Computed values

Compound & System & Theory & Result \\
\hline
second TS in the aqueous Zr-O bond-breaking reaction between H$_{3}$PO$_{4}$ and the Zr(OH)F$_{2}$-OZr(OH)$_{3}$ cluster model of ZrO$_{2}$ & 3 further explicit waters, etchant at 1 mol/L, a path on which the metal first binds the new group; at this point: H transfer & ωB97M-V/SMD//B3LYP-D4 & Wiberg index of the scissile Zr–O bond to the leaving group 0.66; IAO partial charge of the central Zr 1.85 e; IAO charge on the leaving O -0.87 e \\
first intermediate (IM1) of the aqueous Zr(OH)$_{3}$-OZr(OH)$_{3}$ + HF reaction (Zr–O cleavage, ZrO$_{2}$ cluster model) & 2 further explicit waters, etchant at 1 mol/L, a path on which the metal first binds the new group; at this point: with the bond whole and a new group other than water on the metal & ωB97M-V/SMD//B3LYP-D4 & Wiberg index of the scissile Zr–O bond to the leaving group 0.90; IAO partial charge of the central Zr 1.74 e; IAO charge on the leaving O -0.83 e; Zr-F WBO (newly formed bond) 0.62 \\
second transition state in the aqueous cleavage of the Zr-O bond of Zr(OH)3-OSi(OH)3 (a cluster model of a silicate of Zr) by HF with H3O⁺ & 3 further explicit waters, etchant at 1 mol/L, its parts already together, a path on which the metal first binds the new group; at this point: 3 H transfers & ωB97M-V/SMD//B3LYP-D4 & Wiberg index of the scissile Zr–O bond to the leaving group 0.40; IAO partial charge of the central Zr 1.78 e; IAO charge on the leaving O -0.93 e \\
first intermediate (IM1) of the aqueous Zr(OH)$_{2}$F-OZr(OH)$_{3}$ + H$_{3}$PO$_{4}$ reaction (Zr–O cleavage, ZrO$_{2}$ cluster model) & 3 further explicit waters, etchant at 1 mol/L, a path on which the metal first binds the new group; at this point: with the bond whole and a new group other than water on the metal & ωB97M-V/SMD//B3LYP-D4 & Wiberg index of the scissile Zr–O bond to the leaving group 0.92; IAO partial charge of the central Zr 1.75 e; IAO charge on the leaving O -0.80 e \\
fourth intermediate in the aqueous cleavage of the Zr-O bond of Zr(OH)3-OZr(OH)3 (a cluster model of ZrO2) by two HF & 3 further explicit waters, etchant at 1 mol/L, its parts already together, a path on which the metal first binds the new group; at this point: with the bond whole and a new group other than water on the metal & ωB97M-V/SMD//B3LYP-D4 & Wiberg index of the scissile Zr–O bond to the leaving group 0.19; IAO partial charge of the central Zr 1.80 e; IAO charge on the leaving O -0.69 e \\
the third transition state in the aqueous cleavage of the Zr-O bond of Zr(OH)3-OZr(OH)3 (a cluster model of ZrO2) by HF2⁻ & 1 further explicit water, etchant at 1 mol/L, a path on which the metal first binds the new group; at this point: H transfer & ωB97M-V/SMD//B3LYP-D4 & Wiberg index of the scissile Zr–O bond to the leaving group 0.38; IAO partial charge of the central Zr 1.80 e; IAO charge on the leaving O -0.86 e \\